Computed values

compound	space group	method	remark	result
Na2LiSbS4	P-42m	optB86b-vdW	-	elastic stiffness c11 21.04 GPa; elastic stiffness c12 2.72 GPa; elastic stiffness c13 2.44 GPa; elastic stiffness c33 20.09 GPa; elastic stiffness c44 0.21 GPa
BaSrIn₄O₈	P3̄1m, no. 162	MACE-MPA-0 (machine-learned potential)	-	elastic stiffness c11 -72.26 GPa; elastic stiffness c12 256.2 GPa; elastic stiffness c13 45.48 GPa; elastic stiffness c33 109.8 GPa; elastic stiffness c44 17.32 GPa
Cs₂PtH₄	I4/mmm, no. 139	PET-MAD-S 1.6 (machine-learned potential)	-	elastic stiffness c11 13.15 GPa; elastic stiffness c12 13.68 GPa; elastic stiffness c13 10.49 GPa; elastic stiffness c33 27.98 GPa; elastic stiffness c44 6.59 GPa
HfP2	P6/mmm	PBEsol	doubtful: the cell is unstable against strain in DFT	elastic stiffness c11 128.7 GPa; elastic stiffness c12 174.3 GPa; elastic stiffness c13 99.35 GPa; elastic stiffness c33 186.9 GPa; elastic stiffness c44 11.46 GPa
PbSiC	P3̄m1, no. 164	PET-OMat-S (machine-learned potential)	doubtful: the cell is unstable against strain in DFT	elastic stiffness c11 70.21 GPa; elastic stiffness c12 33.09 GPa; elastic stiffness c13 21.29 GPa; elastic stiffness c33 66.26 GPa; elastic stiffness c44 -15.22 GPa
Zr₂PtAl₃	P3m1, no. 156	SevenNet-0 (machine-learned potential)	doubtful: the cell is unstable against strain in DFT	elastic stiffness c11 97.50 GPa; elastic stiffness c12 97.67 GPa; elastic stiffness c13 105.3 GPa; elastic stiffness c33 163.0 GPa; elastic stiffness c44 14.88 GPa
RbNaO	F4̄3m, no. 216	SevenNet-0 (machine-learned potential)	doubtful: the cell is unstable against strain in DFT	elastic stiffness c11 75.35 GPa; elastic stiffness c12 10.02 GPa; elastic stiffness c44 -26.41 GPa
V₂CuSi	P4/mmm, no. 123	PET-OMat-S (machine-learned potential)	-	elastic stiffness c11 175.8 GPa; elastic stiffness c12 196.2 GPa; elastic stiffness c13 139.7 GPa; elastic stiffness c33 264.2 GPa; elastic stiffness c44 119.2 GPa
LiBeP	P6₃/mmc, no. 194	MACE-MPA-0 (machine-learned potential)	doubtful: the cell is unstable against strain in DFT	elastic stiffness c11 12.03 GPa; elastic stiffness c12 170.2 GPa; elastic stiffness c13 26.84 GPa; elastic stiffness c33 143.4 GPa; elastic stiffness c44 -9.46 GPa
Y₃Zr₂N₄	P3̄m1, no. 164	PET-OMAD-S (machine-learned potential)	-	elastic stiffness c11 284.3 GPa; elastic stiffness c12 70.66 GPa; elastic stiffness c13 54.31 GPa; elastic stiffness c33 198.4 GPa; elastic stiffness c44 -7.18 GPa
Li₂Ag₂SeTe	P6̄m2, no. 187	PET-OMAD-S (machine-learned potential)	doubtful: the cell is unstable against strain in DFT	elastic stiffness c11 64.54 GPa; elastic stiffness c12 100.8 GPa; elastic stiffness c13 27.40 GPa; elastic stiffness c33 35.86 GPa; elastic stiffness c44 4.57 GPa
RbNa₂CuO₂	I4mm, no. 107	PET-MAD-S 1.6+D3(BJ) (machine-learned potential)	-	elastic stiffness c11 76.20 GPa; elastic stiffness c12 23.65 GPa; elastic stiffness c13 33.06 GPa; elastic stiffness c33 48.97 GPa; elastic stiffness c44 -2.70 GPa